Simulation summary

harmonic transition-state theory on RPBE//rev-vdW-DF2 predicts that the reaction cyclo[CCH(O)CHCHCH]* → cyclo[CCHCHCHCH]* + O* on Cu(111) has a base-10 logarithm of the forward reaction rate constant in s⁻¹ at 200 °C of 4.9, a base-10 logarithm of the forward reaction rate constant in s⁻¹ at 300 °C of 6.3, a base-10 logarithm of the forward reaction rate constant in s⁻¹ at 400 °C of 7.3 and a log10(k<sub>rev</sub>/s⁻¹) at 300 °C, per site at unit coverages of 6.6.
ωB97M-V/SMD//B3LYP-D4 predicts that the third transition state for neutral hydrolysis of the Si-Ge bond of Si(OH)<sub>3</sub>-Ge(GeH<sub>3</sub>)<sub>3</sub>, a cluster model of SiGe, in pure water (3 further explicit waters, in pure water, associative path; at this point: H transfer) has a central Si atomic charge (IAO) of 1.94 e and a net atomic charge of the leaving Ge from IAO population analysis of -0.45 e.
harmonic transition-state theory on RPBE//rev-vdW-DF2 predicts that the decomposition of chemisorbed or physisorbed CH<sub>4</sub> to surface-bound CH<sub>3</sub> and H on Si/Ti-terminated Ti<sub>5</sub>Si<sub>3</sub>(0001) (remark: the program warned about an electronic state) has a log10(k<sub>rev</sub>/s⁻¹) at 300 °C, per site at unit coverages of -5.9 and a log10 of the reaction probability per incident gas molecule at 300 °C of -10.0.
BEEF-vdW on rev-vdW-DF2 geometries predicts that an ordered monolayer of the thiol C11H24S (R-SH → RS* + H*, R = undecyl, H* on a surface anion) on bare rutile TiO2(110) (3.49 molecules per nm², 2 per cell) (remark: this kind of calculation missed its lab check; sensitive to the slab's thickness; such changes were mostly too negative; protons moved, so the layer isn't quite the equation's product) has a ΔWF upon coating (vacuum-level offset, band bending not included) of -1.17 eV.
DFT (PBEsol) gives tellurium at the coincidence-lattice interface between the (111) face of Cu and the (0001) face of Ru (interfacial solute density of one atom per 0.72 nm², 13:12 surface cells in coincidence at 16.1°, ruthenium layer strained by -2.7% and -2.7%) (remark: not checked against measurements; an idealized interface, with no sites tried inside the Ru) a segregation energy at the most stable site, relative to a substitutional site in bulk Cu (negative = favorable segregation) of -0.45 eV.
r2SCAN meta-GGA predicts that a Si dangling bond (three O back-bonds) near the interface of nitrided SiO<sub>2</sub> on Si<sub>0.75</sub>Ge<sub>0.25</sub>(110), the Si<sub>0.75</sub>Ge<sub>0.25</sub> being strained to Si (6.1 Å into the amorphous SiO2 from interface 1, total charge 0, reaction: Si• + HF → Si-F + H) (remark: one path at one site in one model; not checked against measurements) has a reaction energy from isolated reactants to isolated products of -1.04 eV.
HSE06 on r2SCAN geometries gives an O atom (bonded to 2 Ga and 1 Zn; 2.65 Å from the defect) at an O vacancy (charge 0; the missing O was bonded to 2 Ga and 1 Zn; nearest metals Ga at 1.4 Å, Ga at 1.6 Å, Zn at 2.3 Å, Ga at 2.8 Å and Ga at 3.2 Å) in amorphous Ga-Zn oxide (Ga:Zn = 5:1) (remark: such values missed their lab check; a learned potential made the glass) a C_Q(¹⁷O) of 6.18 MHz.
HSE06 hybrid DFT predicts that vanadium incorporated on the Si sublattice neighboring F incorporated on the C sublattice in 4H-SiC (space group P6<sub>3</sub>mc, No. 186) (4H polytype, charge +2, spin 1, on the hexagonal site of C and the quasi-cubic site of Si, about C1 symmetry, nucleus: F with 1 Si at 1.86 Å and 1 V at 2.06 Å, part of the defect, 2.06 Å from the atom with the most spin) (remark: in a test radical the isotropic part was over 25% off the all-electron value) has a ¹⁹F isotropic hyperfine interaction A<sub>iso</sub> of 5.72 MHz and a ¹⁹F axial hyperfine parameter (A∥ − a<sub>iso</sub>)/2 of -7.81 MHz.
rev-vdW-DF2 gives an adatom of As on free-standing monolayer 2H-WSe2 a q at E<sub>F</sub> = E<sub>VBM</sub> + E<sub>g</sub>/2 of 0.00 e.
PBEsol on HSE06 geometries gives Sc on Al's site next to a vacancy of Al in wurtzite AlN (space group P63mc) (charge -1, spin 1, about Cs symmetry) a sum of Al atomic spin populations of 0.04 electrons, a sum of N atomic spin populations of 1.94 electrons and a sum of Sc atomic spin populations of 0.01 electrons.
PBE0-D3(BJ)//ωB97X-D3(BJ) gives gaseous Fe(acac)3⁺ (triplet, cation of: tris(acetylacetonato)iron) (remark: a ground state's spin is unsure) an electronic energy of the septet relative to the triplet of 0.02 eV.
rev-vdW-DF2 gives the transition state for diffusion of O into the TiN(100) surface (O loading 5.6 atoms/nm² (4 per cell), one atom—the most weakly bound—between its preferred sites ≤ 2.15 Å and 2.15–4.3 Å deep, rest of the layer on the surface) (remark: the saddle leads to a state with a displaced host atom) a height of O relative to the top atomic plane of the clean surface of -0.60 Å, a d<sub>min</sub>(O–Ti) of 1.83 Å, a distance between O and its nearest O neighbour in the adsorbed layer of 3.16 Å and a net charge on oxygen (Bader partitioning) of -1.12 e.
HSE06 hybrid DFT gives As incorporated on the O sublattice in baddeleyite (ZrO<sub>2</sub>) (at the 4e position, surrounded by 3 zirconium and 1 oxygen atoms averaging 2.21 Å away) (remark: not checked against measurements) an upper limit of the stable charge-state range of 7 e.
r2SCAN with HSE06 band edges predicts that Er incorporated on the Ga sublattice in alpha-Ga<sub>2</sub>O<sub>3</sub> (space group R-3c, No. 167) (optimal growth conditions for doping, Er at -5.07 eV and Ga at -0.17 eV on a chemical-potential scale where the pure elements are 0) (remark: the guest's 4f shell is frozen; not checked against measurements) has a defect formation energy at the valence band maximum (q = 0) of 1.80 eV and a ΔH<sub>f</sub> (E<sub>F</sub> = E<sub>VBM</sub> + E<sub>g</sub>/2) of 1.80 eV.
HSE06-D3(BJ)//r2SCAN+rVV10 predicts that the reaction O-Mn(C5H5)* + H2O → O-Mn(OH)* + CpH (co-reactant's ligand exchange; following O-H* + MnCp2 → O-Mn(C5H5)* + CpH; the grafted Mn is bonded to one O and one OH of the surface) on silanol-terminated SiO<sub>2</sub>(101) in the α-cristobalite structure, α<sub>OH</sub> = 4.9 OH/nm² (single silanols only) (periodic surface cell, 1.63 nm²) (remark: not checked against measurements; the reference surface isn't in its lowest form; the reference surface relaxed to a lower form) has an adsorption energy before reaction (negative if bound) of -0.77 eV, an energy change on going from the separated reactants to the separated products of 0.20 eV, a reaction energy to the adsorbed product state, referenced to the separated reactants, before desorption of -0.51 eV and a desorption energy of the gas-phase product of 0.71 eV.
HSE06 hybrid DFT predicts that interstitial Mg in rhombohedral Bi2Se3 (space group R-3m) (with the pure elements as reservoirs) (remark: a lower state may be missing; not checked against measurements) has a ΔH<sub>f</sub> (E<sub>F</sub> = E<sub>VBM</sub> + E<sub>g</sub>/2) of -2.05 eV, a lowest-formation-energy charge state at midgap of 2 e and a defect formation energy at the valence band maximum (q = +2) of -2.89 eV.
r2SCAN meta-GGA predicts that an O atom (bonded to 1 In and 2 Ga; 2.90 Å from the defect) (the higher in coupling of 2 such) at an O vacancy holding two H (charge 0; as two H on metals; the missing O was bonded to 2 In and 1 Ga; nearest metals Ga at 1.9 Å, Ga at 2.7 Å, In at 2.9 Å, Ga at 3.2 Å and In at 3.3 Å) in In-Ga-O in the amorphous phase (In:Ga at. ratio 1:2) (remark: such values missed their lab check; a learned potential made the glass) has a C_Q(¹⁷O) of 5.03 MHz and an asymmetry parameter η of the electric field gradient tensor of 0.70.
PBEsol on HSE06 geometries predicts that Li incorporated on the Zn sublattice neighboring Cu incorporated on the Zn sublattice in B4 ZnO (charge -1, spin 1/2, about Cs symmetry, nucleus: Zn with 4 O at 1.95 to 1.98 Å, 3.25 Å from the atom with the most spin) (remark: the isotropic part lacks core polarization) has an a<sub>iso</sub>(⁶⁷Zn) of 1.47 MHz and an axial hyperfine parameter b(⁶⁷Zn) (where A∥ = a + 2b) of 0.69 MHz.
ωB97M-V//r2SCAN+rVV10 predicts that trisilylamine adsorbed on fluorinated bixbyite Y2O3(111), with 3.1 bridging F per nm² (intact molecule, surface coverage 0.52 nm^-2) (remark: not checked against measurements) has an electronic adsorption energy ΔE<sub>ads</sub>, exothermic negative of -1.56 eV.
HSE06 hybrid DFT predicts that Zn incorporated on the Sn sublattice neighboring N incorporated on the O sublattice in rutile SnO<sub>2</sub> (charge 0, spin 1/2, about C1 symmetry, nucleus: O with 1 N at 1.34 Å, 1 Zn at 2.15 Å and 1 Sn at 2.27 Å, part of the defect, 1.34 Å from the atom with the most spin) has a ¹⁷O principal hyperfine coupling constant (smallest in magnitude) of 12.2 MHz, an intermediate-magnitude principal value of the ¹⁷O hyperfine tensor of 15.6 MHz, an oxygen-17 hyperfine interaction tensor eigenvalue farthest from zero of -118 MHz and a core-polarisation term of the isotropic ¹⁷O HFCC of 35.2 MHz.
transition-state theory on RPBE with r2SCAN+rVV10's prefactor predicts that one Al adatom at the triangular-microfaceted B step of the Ag(111) surface (remark: the same calculation in r2SCAN+rVV10 missed its lab check on barriers; the adatom is metastable, as it's lower once it enters or rearranges the surface; only a scale, as the barrier is under 3 kT) has an adatom jump rate per path on the terrace at 25 °C of 1e+12 s⁻¹, an adatom jump rate per path on the terrace at 100 °C of 1.2e+12 s⁻¹, an adatom jump rate per path on the terrace at 250 °C of 1.5e+12 s⁻¹ and an adatom jump rate per path on the terrace at 400 °C of 1.7e+12 s⁻¹.
RPBE//rev-vdW-DF2 predicts that the reaction Ru(dmbd)(CO)3* → Ru(CO)3* + dmbd* on Al-terminated RuAl(100) precovered with 22.3 Ru per nm² (1.61 nm² cell, dmbd: 2,3-dimethylbutadiene) (remark: the surface itself rearranges; may include the slab's own magnetism; the layer rearranges into a higher form than its reference, and a lower one may exist; the search may have missed a lower arrangement of the layer; no saddle was found on the path; it binds differently on the clean surface; the clean surface's value is doubtful) has a peak energy shift ΔE<sub>peak</sub> vs. the clean surface (proposed path, gas-referenced energies) of -2.75 eV.
LAK on r2SCAN geometries predicts that a Zn atom (bonded to 4 O; 3.83 Å from the defect) at an O vacancy (charge +2; the missing O was bonded to 1 In, 1 Ga and 2 Zn; nearest metals Zn at 2.1 Å, Zn at 2.3 Å, In at 2.4 Å, Ga at 2.4 Å and Zn at 3.3 Å) in amorphous 2:1:3 indium-gallium-zinc oxide (remark: such values missed their lab check; a learned potential made the glass) has a ⁶⁷Zn quadrupolar coupling constant C_Q of 22.4 MHz.
HSE06 hybrid DFT predicts that S-substitutional Zr in freestanding ML 2H-WS<sub>2</sub> (remark: such values missed their lab check) has a (0/+1) thermodynamic transition level above the valence band edge of 0.30 eV, a (0/+1) thermodynamic transition level below the conduction band edge of 2.07 eV, a (+1/0) charge transition level relative to the vacuum level of -5.82 eV, a (-1/0) thermodynamic transition level above the valence band edge of 2.72 eV, a (-1/0) thermodynamic transition level below the conduction band edge of -0.36 eV and a (0/-1) charge transition level relative to the vacuum level of -3.40 eV.